Ta5W2 [R-3m], (0001) surface, 6.5 Å film by r2SCAN+rVV10 -> surface energy per unit area 3.9 J m-2
orthorhombic Al₂BAs₃ [Imm2, #44], (010) surface plane, 5.7 Å film by WC (remark: doubtful: it includes the strain energy of another functional's geometry) -> surface energy per unit area 1.1 J m-2
rhombohedral AuMn₂C [R3̄m, #166], (112̄0) surface plane, 7.2 Å film by MACE-MPA-0 (machine-learned potential) -> surface energy per unit area 1.9 J m-2
MgRh5Zn4 [P4/mmm], (110) surface, 8.5 Å film by HISS (remark: doubtful: it includes the strain energy of another functional's geometry) -> surface energy per unit area 1.8 J m-2
orthorhombic Ga₂ZnSr [Cmcm, #63], (001) surface plane, 6.7 Å film by PBEsol -> surface energy per unit area 0.6 J m-2
Au2Ag [Cmcm], (100) surface, 10.2 Å film by PBEsol -> surface energy per unit area 1.2 J m-2
tetragonal RuV₈ [I4/mmm, #139], (110) surface plane, 6.3 Å film by MACE-MPA-0 (machine-learned potential) -> surface energy per unit area 2.6 J m-2
tetragonal AuCuLaGe₂ [I4̄m2, #119], (100) surface plane, 8.5 Å film by r2SCAN+rVV10+SOC -> surface energy per unit area 1.5 J m-2